{"formula": "monoclinic VRb₂F₂Cl₄ (110)", "sg": "C2/m", "case": "5.6 Å thick", "xc": "DFT (r2SCAN)", "E_vac − E_VBM [eV]": 6.35}